- Mn2Zn5Ga in Pbam, v_Zn[0] (site 3 of 3), 32-atom supercell, referenced to the pure elements: PET-OMat-S (machine-learned potential) E_f 1.0 eV
- NbWTe4 in Cm, 2D sheet, 2 monolayers: r2SCAN+D3(BJ) cleavage energy Ecl 0.5 J/m²